Relaxed structures from a DFT study of interstitial H in amorphous Sn-Zn oxide (Sn:Zn = 1:1)

They can include metastable forms and reference structures, such as a clean host or a free molecule. Learned potentials proposed many of the starting structures, and made any amorphous part.

A periodic cell (HO93Sn31Zn31, charge -1), relaxed in r2SCAN:
156
Lattice="12.3863 0 0 0 12.3863 0 0 0 12.3863" pbc="T T T"
Zn 10.272 1.576 0.069
O 6.708 1.161 0.191
O 1.67 11.375 0.438
Zn 0.179 0.229 0.601
Zn 3.019 1 0.6
O 1.772 4.979 0.635
O 8.798 5.851 0.646
Sn 8.013 7.704 0.568
O 8.462 9.772 0.725
Zn 1.713 7.141 0.832
O 6.008 8.532 0.835
O 9.06 0.247 0.872
Zn 7.525 4.4 0.94
O 6.107 5.768 1.075
Sn 0.637 3.345 1.306
Zn 3.497 4.051 1.253
O 10.807 8.173 1.319
Sn 10.339 10.201 1.439
O 11.672 1.864 1.601
O 11.229 4.838 1.715
Sn 4.673 7.191 1.753
O 2.642 2.445 1.95
Sn 3.014 10.436 1.855
O 3.915 12.2 1.921
Sn 7.716 1.304 2.041
O 2.961 8.358 1.956
O 6.86 11.518 2.01
O 11.549 11.64 1.985
O 8.227 3.22 2.22
O 3.774 5.496 2.502
Zn 6.671 9.551 2.475
O 0.928 6.831 2.578
O 7.773 7.973 2.662
Sn 11.328 6.756 2.846
Zn 9.774 4.159 2.936
Zn 10.934 0.731 3.132
O 6.046 1.55 3.136
O 1.033 3.894 3.321
O 9.485 6.083 3.347
O 9.604 10.047 3.317
O 4.871 10.051 3.343
O 1.728 10.575 3.359
Sn 5.283 12.078 3.392
Zn 2.042 5.562 3.543
O 8.957 0.732 3.575
O 5.252 7.413 3.633
Zn 1.514 8.594 3.646
Zn 2.797 2.035 3.829
O 11.969 8.467 3.949
Zn 8.37 11.292 4.048
O 10.666 2.719 4.052
Zn 4.811 5.504 4.241
Sn 8.043 7.066 4.501
O 3.776 0.331 4.618
O 4.193 3.272 4.607
O 11.793 5.631 4.644
Zn 1.114 11.905 4.575
O 6.682 11.649 4.809
O 1.069 1.6 4.871
Zn 9.022 2.139 4.944
Zn 5.876 2.355 4.927
Sn 12.257 3.572 4.907
Sn 10.778 9.662 4.944
O 11.485 11.752 4.853
O 2.846 8.352 4.96
O 6.528 5.723 5.056
Sn 4.81 8.759 5.077
O 3.029 5.569 5.262
O 7.526 3.103 5.463
O 9.808 7.971 5.526
O 6.916 8.602 5.451
O 8.865 5.713 5.887
O 9.212 10.717 5.899
Sn 10.772 6.214 6.322
Sn 3.53 3.914 6.386
Zn 2.438 7.15 6.425
O 4.575 10.346 6.391
Zn 7.314 0.032 6.497
O 10.918 4.026 6.456
O 5.702 1.083 6.649
O 1.18 3.568 6.565
O 1.779 11.921 6.564
Sn 3.99 12.325 6.581
O 9.181 1.09 6.692
Sn 7.328 4.721 6.67
Sn 10.62 11.977 6.736
Zn 7.803 9.585 6.864
O 11.617 10.039 6.889
Sn 1.276 1.49 7.012
O 3.236 1.909 6.979
O 4.416 7.763 7.02
O 11.682 1.28 7.143
O 0.43 6.443 7.083
O 5.467 3.993 7.162
O 2.014 8.914 7.701
Sn 10.279 2.689 7.789
Zn 0.991 10.57 7.838
O 2.912 4.997 7.907
H 10.342 6.56 7.999
O 7.447 11.247 7.994
O 8.464 3.679 8.079
Zn 5.825 2.297 8.154
O 7.23 6.16 8.228
Sn 3.94 9.49 8.193
Sn 0.919 4.826 8.322
Zn 5.419 6.838 8.38
Zn 10.337 9.516 8.482
O 3.808 11.617 8.49
O 8.535 8.739 8.626
Zn 0.706 7.843 8.694
O 10.334 11.51 8.676
O 11.829 3.465 8.94
O 1.432 1.223 9.048
Zn 8.563 0.222 9.196
O 5.615 8.784 9.254
O 9.679 1.854 9.505
O 4.435 2.433 9.487
Zn 3.587 4.165 9.611
O 11.519 8.502 9.557
Zn 7.294 10.154 9.605
Zn 3.259 0.756 9.674
O 6.995 1.826 9.745
O 4.79 5.639 9.738
O 1.153 6.288 9.657
Sn 8.413 6.963 9.664
O 0.831 10.879 9.807
O 1.737 3.8 10.027
Sn 8.393 3.33 10.139
O 3.265 9.141 10.09
O 9.316 5.213 10.258
Zn 11.342 11.463 10.366
Sn 0.416 2.297 10.473
O 8.545 11.432 10.68
O 6.887 7.119 11.11
O 11.59 0.791 11.226
Sn 5.506 2.143 11.236
O 6.208 10.444 11.24
O 6.852 3.96 11.347
Zn 1.038 5.312 11.27
O 9.314 7.903 11.266
Sn 4.98 8.859 11.309
Sn 1.923 10.09 11.27
O 4.102 0.718 11.426
Sn 5.497 5.551 11.536
Sn 11.344 8.26 11.548
O 11.998 3.704 11.793
O 11.721 6.336 11.759
O 11.119 10.238 11.92
O 9.319 3.191 11.986
O 4.438 3.783 12.002
O 0.992 8.458 11.978
Sn 10.382 4.95 12.141
O 4.129 7.058 12.101
O 1.395 1.875 12.221
O 3.684 9.983 12.384
Sn 7.513 11.512 12.351

A periodic cell (HO93Sn31Zn31, charge -1), relaxed in HSE06:
156
Lattice="12.3863 0 0 0 12.3863 0 0 0 12.3863" pbc="T T T"
Zn 10.268 1.598 0.048
O 3.671 9.983 0.011
O 6.679 1.167 0.198
O 1.66 11.356 0.445
Zn 0.176 0.231 0.589
Zn 3.03 1.005 0.603
O 1.753 4.976 0.636
O 8.798 5.872 0.642
Sn 8.008 7.715 0.572
O 8.479 9.775 0.733
O 6.016 8.522 0.838
O 9.028 0.296 0.86
Zn 7.524 4.416 0.921
Zn 1.695 7.154 0.857
O 6.09 5.77 1.067
Zn 3.488 4.058 1.238
Sn 0.637 3.343 1.296
O 10.839 8.168 1.329
Sn 10.353 10.169 1.446
O 11.671 1.879 1.584
O 11.22 4.86 1.705
Sn 4.674 7.194 1.75
O 2.633 2.452 1.947
Sn 3.003 10.435 1.86
O 3.909 12.185 1.935
Sn 7.699 1.325 2.03
O 2.969 8.363 1.954
O 6.858 11.512 2.005
O 11.511 11.651 1.958
O 8.218 3.229 2.201
O 3.777 5.506 2.491
Zn 6.657 9.54 2.481
O 0.926 6.833 2.605
O 7.775 7.966 2.663
Zn 9.772 4.167 2.924
Sn 11.333 6.756 2.858
Zn 10.906 0.749 3.093
O 6.048 1.53 3.138
O 1.008 3.889 3.311
O 9.62 10.047 3.321
O 9.497 6.097 3.361
O 4.871 10.05 3.358
O 1.722 10.571 3.356
Sn 5.29 12.065 3.392
Zn 2.05 5.537 3.537
O 8.943 0.753 3.557
O 5.24 7.425 3.629
Zn 1.512 8.598 3.667
Zn 2.801 2.023 3.828
O 10.665 2.727 4.046
O 11.959 8.46 3.968
Zn 8.395 11.315 4.042
Zn 4.819 5.522 4.239
Sn 8.05 7.069 4.502
O 3.794 0.317 4.621
O 4.193 3.254 4.614
O 11.786 5.614 4.646
Zn 1.095 11.893 4.591
O 6.692 11.642 4.793
O 1.064 1.598 4.873
Zn 5.883 2.345 4.931
Sn 12.255 3.559 4.904
O 11.474 11.729 4.866
Zn 9.028 2.136 4.953
O 6.547 5.727 5.047
O 2.857 8.343 4.969
Sn 10.77 9.656 4.954
Sn 4.809 8.762 5.083
O 3.048 5.547 5.263
O 7.53 3.109 5.465
O 9.805 7.965 5.524
O 6.909 8.588 5.452
O 8.864 5.725 5.896
O 9.216 10.713 5.904
Sn 10.775 6.197 6.305
Sn 3.544 3.897 6.381
O 10.913 4.003 6.445
Zn 2.449 7.133 6.425
O 4.566 10.342 6.395
Zn 7.295 12.383 6.5
O 1.167 3.554 6.557
O 1.779 11.929 6.569
Sn 3.983 12.32 6.577
O 5.695 1.066 6.658
O 9.196 1.085 6.696
Sn 7.337 4.724 6.665
Sn 10.618 11.968 6.74
Zn 7.812 9.562 6.87
O 11.61 10.039 6.891
Sn 1.273 1.49 7.01
O 3.229 1.901 6.966
O 4.42 7.776 7.033
O 5.478 3.992 7.144
O 0.459 6.416 7.068
O 11.686 1.26 7.151
O 2.02 8.919 7.723
Sn 10.289 2.68 7.788
Zn 0.996 10.568 7.847
O 2.911 4.952 7.899
H 10.412 6.557 7.972
O 7.462 11.231 8
Zn 5.83 2.3 8.149
O 8.479 3.686 8.072
O 7.235 6.155 8.237
Sn 3.937 9.493 8.197
Sn 0.927 4.809 8.309
Zn 5.426 6.845 8.394
Zn 10.337 9.505 8.484
O 3.807 11.616 8.475
O 8.538 8.716 8.641
Zn 0.697 7.815 8.68
O 10.343 11.505 8.678
O 11.843 3.455 8.927
O 1.433 1.239 9.043
Zn 8.59 0.218 9.204
O 5.6 8.797 9.275
O 9.67 1.875 9.498
O 4.447 2.439 9.486
Zn 3.587 4.164 9.617
O 1.142 6.262 9.64
O 11.527 8.505 9.562
Zn 7.282 10.164 9.62
Zn 3.269 0.765 9.662
Sn 8.392 6.965 9.686
O 6.998 1.86 9.754
O 4.78 5.65 9.751
O 0.847 10.879 9.826
O 1.733 3.795 10.027
Sn 8.393 3.353 10.124
O 3.273 9.179 10.101
O 9.311 5.233 10.251
Zn 11.368 11.461 10.37
Sn 0.423 2.302 10.473
O 8.515 11.444 10.693
O 6.893 7.116 11.119
O 11.593 0.805 11.212
Sn 5.514 2.158 11.23
O 6.856 3.983 11.331
Zn 1.01 5.297 11.261
O 9.309 7.905 11.278
Sn 4.968 8.877 11.321
Sn 1.916 10.077 11.284
O 6.212 10.435 11.276
O 4.103 0.752 11.422
Sn 5.5 5.563 11.534
Sn 11.337 8.258 11.541
O 11.704 6.34 11.744
O 11.99 3.707 11.791
O 11.114 10.22 11.925
O 9.32 3.22 11.961
O 4.459 3.791 12
O 0.985 8.45 11.971
Sn 10.376 4.963 12.142
O 4.152 7.08 12.097
O 1.386 1.878 12.223
Sn 7.513 11.519 12.37

A periodic cell (HO93Sn31Zn31, charge +1), relaxed in r2SCAN:
156
Lattice="12.3863 0 0 0 12.3863 0 0 0 12.3863" pbc="T T T"
Zn 10.249 1.568 0.007
O 6.708 1.202 0.174
O 1.682 11.426 0.442
Zn 3.037 0.963 0.541
Zn 0.159 0.233 0.559
O 1.799 4.939 0.574
Sn 7.972 7.673 0.601
O 8.809 5.844 0.745
Zn 1.823 7.154 0.758
O 8.428 9.77 0.754
O 9.061 0.262 0.86
Zn 7.479 4.397 0.899
O 6.009 8.555 0.889
O 6.105 5.811 1.045
Sn 0.718 3.275 1.225
Zn 3.523 4.047 1.287
O 10.82 8.174 1.334
Sn 10.309 10.211 1.421
O 11.699 1.852 1.51
O 11.19 4.87 1.72
Sn 4.691 7.201 1.8
O 2.687 2.391 1.881
Sn 3.058 10.45 1.869
O 11.54 11.632 1.946
O 3.958 12.201 1.895
Sn 7.702 1.321 2.033
O 2.995 8.395 1.967
O 6.874 11.568 2.005
O 8.198 3.244 2.201
O 3.779 5.503 2.513
O 0.986 6.834 2.477
Zn 6.789 9.594 2.468
O 7.829 7.927 2.691
Sn 11.399 6.719 2.778
Zn 9.773 4.115 2.882
Zn 10.9 0.727 3.051
O 6.037 1.594 3.141
O 1.099 3.798 3.239
O 4.929 10.077 3.316
O 9.608 10.054 3.309
O 1.732 10.565 3.337
Sn 5.306 12.113 3.391
Zn 1.995 5.535 3.516
O 8.938 0.743 3.562
Zn 1.563 8.572 3.638
O 9.643 5.979 3.733
O 5.289 7.411 3.67
Zn 2.821 2.046 3.78
O 10.686 2.635 3.918
O 12.011 8.385 3.951
Zn 8.401 11.315 4.092
Zn 4.823 5.488 4.245
O 3.764 0.359 4.589
O 4.156 3.313 4.631
O 12.069 5.538 4.564
Sn 8.001 7.117 4.571
Zn 1.126 11.875 4.573
Sn 12.288 3.433 4.808
O 6.695 11.684 4.815
O 11.509 11.702 4.841
O 1.07 1.585 4.876
Zn 9.024 2.175 4.912
Zn 5.864 2.417 4.922
Sn 10.818 9.631 4.9
O 2.905 8.442 4.976
Sn 4.868 8.849 5.032
O 6.56 5.705 5.061
O 3.013 5.623 5.222
O 6.943 8.68 5.431
O 7.527 3.143 5.492
O 9.824 7.967 5.486
Sn 10.648 6.04 5.901
O 9.245 10.672 5.894
O 10.725 3.886 6.21
O 8.726 5.987 6.303
Sn 3.406 3.975 6.384
Zn 2.753 7.189 6.442
O 4.636 10.434 6.356
Zn 7.282 0.074 6.515
O 5.674 1.14 6.647
O 9.164 1.052 6.644
O 1.097 3.577 6.558
O 1.793 11.896 6.571
Sn 3.968 12.383 6.556
Sn 7.249 4.724 6.738
Sn 10.63 11.941 6.711
Zn 7.812 9.625 6.874
O 11.654 9.979 6.856
Sn 1.242 1.465 7.021
O 3.185 1.961 6.989
O 4.599 7.853 6.998
O 11.655 1.252 7.134
O 5.339 4.074 7.193
O 11.878 6.279 7.42
Sn 10.197 2.651 7.718
O 2.197 8.812 7.727
O 2.687 5.242 7.802
Zn 1.007 10.384 7.772
O 7.429 11.247 7.999
O 8.427 3.671 8.073
Zn 5.722 2.338 8.16
Sn 4.088 9.61 8.161
Sn 0.67 4.885 8.254
Zn 10.37 9.414 8.339
O 7.099 6.018 8.448
Zn 5.398 6.871 8.434
O 3.84 11.667 8.486
O 8.544 8.68 8.616
O 10.326 11.408 8.637
O 11.7 3.439 8.882
O 1.398 1.196 9.045
H 11.774 7.476 9.146
Zn 8.575 0.179 9.168
O 5.627 8.837 9.3
Zn 1.955 7.791 9.379
O 9.611 1.822 9.461
O 4.345 2.543 9.5
Zn 3.464 4.255 9.502
O 11.386 8.286 9.538
Zn 7.343 10.149 9.631
Zn 3.233 0.82 9.662
O 6.915 1.88 9.733
O 0.925 6.342 9.651
Sn 8.344 6.963 9.723
O 4.513 5.819 9.794
O 0.791 10.744 9.755
O 1.612 3.857 9.875
Sn 8.359 3.337 10.112
O 3.235 9.086 10.073
O 9.311 5.237 10.261
Zn 11.315 11.443 10.32
Sn 0.356 2.3 10.41
O 8.565 11.426 10.686
O 6.8 7.166 11.136
O 11.575 0.768 11.178
Sn 5.478 2.18 11.224
O 6.827 4.045 11.302
Zn 0.982 5.263 11.252
O 9.271 7.881 11.324
Sn 1.909 10.162 11.287
O 6.218 10.459 11.257
O 4.126 0.705 11.373
Sn 5.019 8.865 11.366
Sn 5.412 5.567 11.522
Sn 11.324 8.22 11.604
O 11.971 3.703 11.759
O 11.71 6.316 11.81
O 1.034 8.42 11.839
O 11.124 10.194 11.884
O 9.282 3.188 11.957
O 4.436 3.797 12.024
O 1.426 1.894 12.109
Sn 10.345 4.938 12.141
O 4.076 7.099 12.159
O 3.67 10.012 12.346
Sn 7.508 11.552 12.345

A periodic cell (HO93Sn31Zn31, charge +1), relaxed in HSE06:
156
Lattice="12.3863 0 0 0 12.3863 0 0 0 12.3863" pbc="T T T"
O 6.677 1.21 0.178
O 1.673 11.404 0.445
Zn 0.155 0.23 0.549
Zn 3.05 0.965 0.546
O 1.782 4.941 0.573
Sn 7.971 7.686 0.599
O 8.799 5.862 0.722
Zn 1.803 7.16 0.792
O 8.447 9.779 0.768
O 9.03 0.321 0.851
Zn 7.477 4.412 0.879
O 6.02 8.545 0.884
O 6.087 5.813 1.037
Sn 0.729 3.269 1.212
Zn 3.521 4.057 1.268
O 10.848 8.17 1.348
Sn 10.323 10.181 1.443
O 11.702 1.869 1.483
O 11.17 4.906 1.711
Sn 4.697 7.204 1.792
O 2.68 2.401 1.877
Sn 3.049 10.448 1.869
O 11.497 11.65 1.928
O 3.951 12.185 1.91
Sn 7.678 1.344 2.023
O 3.007 8.399 1.956
O 6.874 11.57 1.998
O 8.184 3.254 2.184
O 3.781 5.514 2.501
O 0.983 6.838 2.513
Zn 6.782 9.591 2.462
O 7.829 7.922 2.688
Sn 11.399 6.716 2.796
Zn 9.761 4.135 2.87
Zn 10.85 0.778 2.977
O 6.032 1.577 3.145
O 1.069 3.795 3.224
O 9.626 10.046 3.325
O 4.937 10.077 3.323
O 1.729 10.561 3.328
Sn 5.314 12.1 3.39
O 8.92 0.767 3.546
Zn 2.006 5.509 3.509
O 9.641 6.003 3.721
O 5.281 7.422 3.66
Zn 1.559 8.578 3.653
Zn 2.824 2.034 3.78
O 10.677 2.654 3.906
O 12 8.376 3.973
Zn 8.435 11.338 4.097
Zn 4.826 5.507 4.242
O 3.783 0.349 4.591
O 4.146 3.304 4.635
O 12.039 5.516 4.563
Sn 8.008 7.114 4.564
Zn 1.101 11.861 4.582
Sn 12.28 3.422 4.801
O 6.708 11.676 4.8
O 1.057 1.584 4.874
Zn 9.028 2.172 4.926
Zn 5.856 2.403 4.929
Sn 10.811 9.613 4.926
O 11.509 11.653 4.877
O 2.927 8.445 4.97
Sn 4.88 8.855 5.031
O 6.572 5.712 5.053
O 3.023 5.61 5.229
O 6.944 8.662 5.431
O 7.519 3.138 5.497
O 9.823 7.949 5.502
Sn 10.645 6.019 5.904
O 9.251 10.661 5.908
O 10.723 3.855 6.207
O 8.732 5.958 6.269
Sn 3.413 3.962 6.38
Zn 2.782 7.193 6.427
O 4.632 10.431 6.359
Zn 7.26 0.04 6.52
O 1.084 3.565 6.547
O 1.795 11.906 6.573
Sn 3.958 12.376 6.551
O 9.178 1.04 6.651
O 5.661 1.119 6.657
Sn 7.255 4.722 6.727
Sn 10.631 11.924 6.724
Zn 7.825 9.598 6.884
O 11.649 9.959 6.878
Sn 1.236 1.468 7.016
O 3.174 1.956 6.973
O 4.609 7.866 7.008
O 11.658 1.228 7.145
O 5.347 4.072 7.171
O 11.878 6.237 7.406
Sn 10.204 2.638 7.721
O 2.216 8.817 7.732
O 2.683 5.196 7.798
Zn 1.012 10.378 7.776
O 7.447 11.232 8.006
O 8.441 3.679 8.066
Zn 5.721 2.343 8.154
Sn 0.674 4.866 8.248
Sn 4.088 9.612 8.162
O 7.121 6.035 8.427
Zn 5.416 6.879 8.444
Zn 10.379 9.395 8.357
O 3.834 11.658 8.472
O 8.55 8.664 8.637
O 10.342 11.4 8.647
O 11.712 3.422 8.874
O 1.4 1.22 9.038
Zn 8.612 0.164 9.172
H 11.808 7.469 9.202
O 5.609 8.858 9.318
Zn 1.97 7.784 9.379
O 9.596 1.839 9.457
O 4.346 2.55 9.495
Zn 3.461 4.257 9.507
Zn 3.241 0.827 9.649
O 0.927 6.337 9.623
O 11.401 8.28 9.565
Zn 7.336 10.161 9.649
O 6.909 1.921 9.74
Sn 8.341 6.961 9.738
O 4.523 5.82 9.796
O 0.813 10.738 9.775
O 1.603 3.863 9.883
Sn 8.355 3.361 10.098
O 3.229 9.091 10.083
O 9.309 5.252 10.255
Zn 11.351 11.437 10.328
Sn 0.363 2.307 10.411
O 8.542 11.44 10.703
O 6.81 7.166 11.133
O 11.582 0.78 11.163
Sn 5.479 2.196 11.214
Zn 0.953 5.262 11.242
O 6.832 4.072 11.286
O 9.269 7.887 11.336
Sn 1.905 10.138 11.304
O 6.228 10.45 11.293
O 4.126 0.737 11.368
Sn 5.012 8.88 11.373
Sn 5.422 5.582 11.515
Sn 11.314 8.22 11.618
O 11.964 3.704 11.762
O 11.692 6.319 11.785
O 9.283 3.216 11.932
O 1.025 8.412 11.855
O 11.124 10.182 11.903
O 4.457 3.81 12.015
O 1.422 1.896 12.108
Sn 10.34 4.949 12.14
O 4.105 7.12 12.148
O 3.664 10.017 12.35
Zn 10.242 1.589 12.359
Sn 7.509 11.564 12.363

A periodic cell (HO93Sn31Zn31, charge +1), relaxed in r2SCAN:
156
Lattice="12.3863 0 0 0 12.3863 0 0 0 12.3863" pbc="T T T"
Zn 10.263 1.579 0.047
O 6.744 1.16 0.181
O 1.703 11.421 0.4
O 1.818 4.959 0.527
Zn 0.17 0.202 0.568
Zn 3.028 0.939 0.551
Sn 8.033 7.704 0.6
O 8.789 5.844 0.731
Zn 1.821 7.17 0.756
O 8.454 9.771 0.771
O 9.087 0.237 0.871
Zn 7.486 4.377 0.909
O 6.051 8.497 0.864
O 6.026 5.679 1.027
Sn 0.74 3.291 1.203
Zn 3.546 4.065 1.245
O 10.769 8.167 1.319
Sn 10.337 10.226 1.447
O 11.73 1.858 1.521
O 11.187 4.898 1.704
Sn 4.704 7.169 1.766
Sn 3.04 10.435 1.849
O 2.722 2.409 1.868
O 3.947 12.187 1.915
Sn 7.73 1.294 2.043
O 3.016 8.365 1.961
O 6.886 11.54 2.014
O 11.576 11.639 1.989
O 8.232 3.221 2.199
O 3.768 5.493 2.506
O 0.978 6.843 2.473
Zn 6.755 9.555 2.473
O 7.846 7.923 2.701
Sn 11.39 6.747 2.754
Zn 9.796 4.122 2.885
Zn 10.943 0.743 3.085
O 6.061 1.566 3.138
O 1.102 3.817 3.213
O 4.936 10.053 3.328
O 9.627 10.058 3.326
O 1.74 10.56 3.34
Sn 5.308 12.088 3.391
Zn 2.004 5.548 3.51
O 8.969 0.736 3.572
O 5.301 7.39 3.649
Zn 1.554 8.568 3.618
O 9.667 5.996 3.739
Zn 2.863 2.062 3.768
O 10.707 2.669 3.962
O 12.004 8.401 3.955
Zn 8.399 11.306 4.086
Zn 4.836 5.48 4.235
O 3.774 0.352 4.599
O 4.213 3.309 4.615
O 12.1 5.563 4.554
Sn 8.024 7.121 4.579
Zn 1.152 11.881 4.58
Sn 12.331 3.475 4.82
O 6.696 11.666 4.823
O 11.534 11.743 4.845
O 1.107 1.667 4.905
Zn 9.034 2.174 4.903
Zn 5.902 2.39 4.917
O 2.903 8.388 4.936
Sn 10.834 9.661 4.924
Sn 4.859 8.814 5.037
O 6.578 5.72 5.077
O 3.021 5.576 5.229
O 7.551 3.156 5.479
O 9.837 7.992 5.507
O 6.933 8.657 5.453
Sn 10.708 6.102 5.901
O 9.251 10.707 5.897
O 10.842 3.967 6.278
O 8.785 5.972 6.304
Sn 3.478 3.947 6.386
Zn 2.679 7.193 6.419
O 4.574 10.37 6.379
Zn 7.314 0.067 6.51
O 5.697 1.119 6.637
O 9.185 1.087 6.64
O 1.198 3.65 6.627
O 1.796 11.946 6.552
Sn 3.996 12.348 6.562
Sn 7.278 4.732 6.734
Sn 10.647 11.979 6.714
Zn 7.81 9.634 6.869
O 11.647 10.031 6.878
Sn 1.279 1.508 7.041
O 3.228 1.967 6.99
O 4.513 7.803 7.026
O 11.684 1.303 7.112
O 5.375 4.046 7.19
O 12.094 6.399 7.326
Sn 10.216 2.673 7.713
O 2.017 8.828 7.668
O 2.75 5.387 7.754
Zn 1.017 10.539 7.79
O 7.443 11.254 7.997
Zn 5.761 2.32 8.149
O 8.437 3.667 8.07
Sn 3.952 9.513 8.185
Sn 0.681 4.88 8.296
O 7.109 6.019 8.422
Zn 10.308 9.517 8.437
Zn 5.415 6.877 8.461
O 3.795 11.623 8.468
H 3.263 5.636 8.565
O 8.518 8.689 8.606
O 10.33 11.506 8.647
Zn 0.604 7.892 8.664
O 11.7 3.469 8.904
O 1.406 1.202 9.055
Zn 8.572 0.21 9.197
O 5.618 8.786 9.273
O 9.657 1.847 9.466
O 4.397 2.384 9.496
O 1.125 6.328 9.595
O 11.42 8.482 9.557
Zn 7.296 10.152 9.609
Zn 3.232 0.702 9.691
O 6.981 1.823 9.712
O 4.506 5.605 9.712
Sn 8.357 6.967 9.704
O 0.814 10.832 9.763
O 1.622 3.823 9.852
Sn 8.384 3.331 10.116
Zn 3.463 3.947 10.075
O 3.272 9.164 10.07
O 9.305 5.234 10.254
Zn 11.335 11.445 10.336
Sn 0.341 2.294 10.423
O 8.557 11.409 10.676
O 6.822 7.095 11.104
O 11.579 0.777 11.208
Sn 5.539 2.07 11.21
Zn 0.972 5.369 11.228
Sn 1.92 10.098 11.247
O 6.811 3.968 11.297
O 9.264 7.904 11.299
Sn 4.98 8.868 11.321
O 6.225 10.429 11.26
O 4.142 0.644 11.407
Sn 5.449 5.557 11.466
Sn 11.32 8.276 11.548
O 11.684 6.352 11.743
O 11.989 3.729 11.756
O 4.377 3.75 11.911
O 11.112 10.247 11.928
O 9.299 3.197 11.967
O 0.983 8.469 11.952
O 1.459 1.925 12.094
Sn 10.353 4.958 12.132
O 4.115 7.075 12.102
O 3.674 9.978 12.374
Sn 7.533 11.507 12.353

A periodic cell (HO93Sn31Zn31, charge +1), relaxed in HSE06:
156
Lattice="12.3863 0 0 0 12.3863 0 0 0 12.3863" pbc="T T T"
Zn 10.26 1.602 0.021
O 6.711 1.165 0.186
O 1.695 11.402 0.408
O 1.802 4.956 0.532
Zn 0.164 0.199 0.559
Zn 3.043 0.937 0.555
Sn 8.033 7.718 0.597
O 8.778 5.864 0.707
Zn 1.796 7.183 0.789
O 8.475 9.778 0.78
O 9.054 0.294 0.859
Zn 7.484 4.394 0.888
O 6.064 8.483 0.861
O 6.004 5.676 1.016
Sn 0.752 3.28 1.193
Zn 3.544 4.07 1.233
O 10.802 8.163 1.332
O 11.733 1.872 1.503
Sn 10.354 10.191 1.464
O 11.163 4.938 1.696
Sn 4.708 7.17 1.757
O 2.712 2.414 1.869
Sn 3.03 10.432 1.85
O 3.943 12.168 1.929
Sn 7.711 1.317 2.032
O 3.027 8.366 1.954
O 6.886 11.537 2.008
O 11.536 11.652 1.97
O 8.217 3.232 2.183
O 3.772 5.503 2.495
O 0.973 6.848 2.508
Zn 6.744 9.546 2.471
O 7.85 7.919 2.701
Sn 11.39 6.748 2.774
Zn 9.785 4.14 2.875
Zn 10.904 0.778 3.031
O 6.059 1.549 3.14
O 1.07 3.818 3.2
O 4.941 10.053 3.338
O 9.645 10.05 3.338
O 1.736 10.552 3.333
Sn 5.317 12.076 3.389
Zn 2.015 5.524 3.5
O 8.953 0.758 3.554
O 5.293 7.402 3.638
Zn 1.55 8.57 3.641
O 9.666 6.02 3.73
Zn 2.867 2.05 3.771
O 10.697 2.689 3.954
O 11.992 8.396 3.978
Zn 8.428 11.328 4.083
Zn 4.84 5.499 4.233
O 3.791 0.341 4.599
O 4.206 3.299 4.619
O 12.074 5.546 4.562
Sn 8.032 7.118 4.574
Zn 1.126 11.857 4.594
Sn 12.321 3.469 4.815
O 6.707 11.658 4.806
O 1.092 1.679 4.91
Zn 9.037 2.17 4.915
Zn 5.898 2.379 4.922
O 2.922 8.384 4.94
Sn 10.824 9.648 4.947
O 11.526 11.71 4.869
Sn 4.866 8.819 5.036
O 6.593 5.725 5.069
O 3.032 5.561 5.233
O 7.545 3.153 5.484
O 9.837 7.977 5.525
O 6.931 8.639 5.453
Sn 10.706 6.086 5.91
O 9.254 10.7 5.907
O 10.847 3.942 6.281
O 8.793 5.946 6.273
Sn 3.485 3.936 6.381
Zn 2.711 7.186 6.419
O 4.567 10.366 6.38
Zn 7.293 0.031 6.513
O 5.684 1.097 6.644
O 9.199 1.081 6.646
O 1.195 3.645 6.627
O 1.795 11.957 6.551
Sn 3.985 12.341 6.554
Sn 7.284 4.731 6.724
Sn 10.644 11.968 6.723
Zn 7.818 9.609 6.878
O 11.641 10.025 6.891
Sn 1.273 1.513 7.036
O 3.218 1.965 6.974
O 4.521 7.818 7.04
O 11.686 1.282 7.124
O 5.383 4.043 7.168
O 12.08 6.362 7.333
Sn 10.225 2.662 7.718
O 2.026 8.831 7.685
O 2.764 5.351 7.754
Zn 1.021 10.537 7.8
O 7.456 11.239 8.004
Zn 5.762 2.321 8.141
O 8.453 3.676 8.063
Sn 3.95 9.516 8.186
Sn 0.688 4.857 8.291
O 7.127 6.036 8.4
Zn 10.31 9.51 8.447
O 3.789 11.619 8.449
Zn 5.428 6.887 8.474
H 3.287 5.602 8.553
O 8.525 8.672 8.624
Zn 0.604 7.866 8.665
O 10.339 11.504 8.653
O 11.715 3.452 8.899
O 1.408 1.223 9.047
Zn 8.594 0.205 9.204
O 5.604 8.801 9.29
O 9.645 1.865 9.463
O 4.404 2.391 9.491
O 1.125 6.3 9.578
O 11.446 8.507 9.572
Zn 7.288 10.162 9.627
Zn 3.241 0.709 9.675
O 6.98 1.855 9.718
O 4.511 5.61 9.716
Sn 8.351 6.964 9.715
O 0.838 10.843 9.783
O 1.623 3.819 9.861
Sn 8.383 3.352 10.103
Zn 3.469 3.948 10.08
O 3.279 9.201 10.077
O 9.304 5.247 10.246
Zn 11.365 11.443 10.341
Sn 0.351 2.298 10.425
O 8.53 11.423 10.692
O 6.832 7.087 11.099
O 11.585 0.79 11.195
Sn 5.543 2.084 11.2
Zn 0.948 5.354 11.223
O 6.814 3.987 11.28
O 9.264 7.907 11.306
Sn 4.97 8.886 11.326
Sn 1.916 10.087 11.26
O 6.233 10.418 11.297
O 4.142 0.675 11.4
Sn 5.456 5.569 11.458
Sn 11.317 8.277 11.547
O 11.668 6.357 11.719
O 11.985 3.73 11.76
O 9.301 3.227 11.945
O 4.395 3.757 11.905
O 0.979 8.462 11.948
O 11.111 10.233 11.941
O 1.453 1.922 12.097
Sn 10.349 4.973 12.132
O 4.145 7.097 12.089
O 3.664 9.977 12.383
Sn 7.536 11.516 12.372
